- Pd4Au5Bi (space group C2/m): r2SCAN V_zz(Bi) 63.3 ×10²¹ V/m², Bi quadrupolar asymmetry parameter η_Q 0.09, abs(C_Q) for Bi 646 MHz, position of the highest-frequency peak in the bismuth NQR spectrum 108 MHz
- TlMg4Mn6O15 (space group R32): r2SCAN+U magnetization 0.86 T
- Mg5Al2 (space group C2/m): r2SCAN CIELAB lightness L* 95, colour parameter a* 0.00, CIE 1976 b* coordinate -1, CIELAB chroma C* 1
- potassium lanthanum fluoride (space group Pnma): r2SCAN shifted to the HSE06 gap static refractive index n(0) 1.50, optical dielectric constant 2.26, index of refraction at 589 nm 1.51, double refraction at long wavelengths 0.010, birefringence Δn at 589 nm 0.010, constringence 100
- Ti5Ge3C (space group P6_3/mcm): r2SCAN D(E_F) 0.63 per eV per atom
- La2CuFeO6 (space group P2_1/c): r2SCAN+U mean Bader atomic volume of lanthanum 17.3 Å^3, mean Bader atomic volume of copper 7.6 Å^3, mean Bader atomic volume of iron 6.9 Å^3, mean Bader atomic volume of oxygen 11.6 Å^3
- K3ReClF6 (space group P4/mbm): r2SCAN ΔE_hull 22 meV/atom, atomisation energy per atom 4.17 eV atom⁻¹, calculated density 3.75 g/cm3, SOC-corrected formation energy -2.648 eV atom⁻¹
- AgHg2GaS4 (space group I-42m): r2SCAN shifted to the HSE06 gap static refractive index n(0) 2.65, optical dielectric constant 7.04, index of refraction at 589 nm 2.79, double refraction at long wavelengths 0.000, birefringence Δn at 589 nm 0.065, threshold energy for direct absorption of 1 per micrometer 1.27 eV
- Hf2MoNi (space group P4/mmm): r2SCAN interband part of Im ε(ω) at a photon energy of 0.5 eV 64, interband part of Im ε(ω) at a photon energy of 0.75 eV 53, interband part of Im ε(ω) at a photon energy of 1 eV 41, interband part of Im ε(ω) at a photon energy of 1.25 eV 30, interband part of Im ε(ω) at a photon energy of 1.5 eV 25, interband part of Im ε(ω) at a photon energy of 2 eV 20
- Ba2ScUS6 (space group P2_1/c): r2SCAN+rVV10 average volume per atom 25.7 Å3/atom
- Li4Dy3YS8 (space group R-3m): r2SCAN E(VB) − E(VB−1) 0.06 eV
- Zr2Br3Cl3 (space group Pm): r2SCAN+rVV10 occupation n_4d per Zr atom 2.5, occupied Zr 4d band center relative to the valence band maximum -4.32 eV, occupation n_4p per Br atom 5.3, occupied Br 4p band center relative to the valence band maximum -4.66 eV, occupation n_3p per Cl atom 5.3, occupied Cl 3p band center relative to the valence band maximum -5.47 eV